First-principles data

PET-OMat-S (machine-learned potential) predicts that orthorhombic BaIrAl₂In₂ [Pmc2₁] has a bulk elastic modulus of 54 GPa.
PBEsol predicts that Hf3IrAu2Al3 [P-62m] has a bulk elastic modulus of 162 GPa.